bare RuAl(110), surface Ru atom (bonded to 6 Al and 4 Ru, and to 2 C of the adsorbate; 0.2 Å above the adsorbate-free surface's top heavy atom; one of 2 alike) beside intact adsorbed RuCp2, coverage 1.00 per nm²; RPBE ΔSCF on r²SCAN+rVV10 geometries (remark: its lab check passed, but had no case like this; partly dissociated, with a bond stretched by over 18%; at best metastable, as a reacted form is lower); core-level Ru 3d5/2 binding-energy shift (relative to the substrate's own line) 0.28 eV
bare monoclinic HfO2(001), Ru atom (bonded to 10 C) of intact adsorbed RuCp2, coverage 0.95 per nm²; HSE06 ΔSCF on r²SCAN+rVV10 geometries (remark: not checked against measurements; the surface is metastable, as it has a lower form; a bond of the surface opens; less sure for a transition metal in a compound); core-level Ru 3d5/2 binding-energy shift (relative to Ru bonded to 10 C in gaseous RuCp2) 0.58 eV
bare β-Si3N4(0001), Ru atom (bonded to 7 C, and to N and Si of the surface) of intact adsorbed RuCp2, coverage 0.67 per nm²; HSE06 ΔSCF on r²SCAN+rVV10 geometries (remark: not checked against measurements; the surface is metastable, as it has a lower form; partly dissociated, with a bond stretched by over 18%; less sure, as electrons probably drifted into a level that the hole pulls down; less sure for a transition metal in a compound); core-level Ru 3d5/2 binding-energy shift (relative to Ru bonded to 10 C in gaseous RuCp2) 0.95 eV
clean Mo(110) surface, Ru atom (bonded to 7 C, and to 3 Mo of the surface) of intact adsorbed (2,4-dimethylpentadienyl)(ethylcyclopentadienyl)ruthenium, at a coverage of 0.89/nm²; RPBE ΔSCF on r²SCAN+rVV10 geometries (remark: not checked against measurements; partly dissociated, with a bond stretched by over 18%; less sure for a transition metal in a compound); core-level Ru 3d5/2 binding-energy shift (relative to Ru bonded to 10 C in gaseous Ru(EtCp)(dmpd), after adding the adsorbate-free surface's work function) -1.17 eV
clean Ir(111) surface, Ru atom (in C7H9Ru; bonded to 5 C, and to 4 Ir of the surface) of the adsorbed product of the step Ru(EtCp)2 → Ru(EtCp)* + EtCp*, at a coverage of 0.98/nm²; r²SCAN ΔSCF on r²SCAN+rVV10 geometries (remark: not checked against measurements; the product may have lower forms; less sure for a transition metal in a compound); core-level Ru 3d5/2 binding-energy shift (relative to Ru bonded to 10 C in gaseous Ru(EtCp)2, after adding the adsorbate-free surface's work function) -0.23 eV; initial-state part of the Ru 3d5/2 shift (relative to Ru bonded to 10 C in gaseous Ru(EtCp)2, after adding the adsorbate-free surface's work function) 2.74 eV; final-state (screening) part of the Ru 3d5/2 shift (relative to Ru bonded to 10 C in gaseous Ru(EtCp)2, after adding the adsorbate-free surface's work function) -2.97 eV
bare Ge(100) p(2×2) surface with tilted dimers, Ru atom (bonded to 7 C, and to 3 Ge of the surface) of intact adsorbed Ru(EtCp)2, at a coverage of 0.78/nm²; r²SCAN ΔSCF on r²SCAN+rVV10 geometries (remark: not checked against measurements; partly dissociated, with a bond stretched by over 18%; less sure for a transition metal in a compound); core-level Ru 3d5/2 binding-energy shift (relative to Ru bonded to 10 C in gaseous Ru(EtCp)2) -0.23 eV; initial-state part of the Ru 3d5/2 shift (relative to Ru bonded to 10 C in gaseous Ru(EtCp)2) 2.22 eV; final-state (screening) part of the Ru 3d5/2 shift (relative to Ru bonded to 10 C in gaseous Ru(EtCp)2) -2.45 eV
Ru(0001)-(2×2) with 0.25 ML of O in hcp sites, Ru atom (bonded to H and 5 C, and to O and 3 Ru of the surface) of intact adsorbed (benzene)(1,3-cyclohexadiene)ruthenium, at a coverage of 0.99/nm²; RPBE ΔSCF on r²SCAN+rVV10 geometries (remark: not checked against measurements; partly dissociated, with a bond stretched by over 18%; at best metastable, as a reacted form is lower; less sure for a transition metal in a compound); core-level Ru 3d5/2 binding-energy shift (relative to Ru bonded to 10 C in gaseous Ru(C6H6)(chd), after adding the adsorbate-free surface's work function) -0.58 eV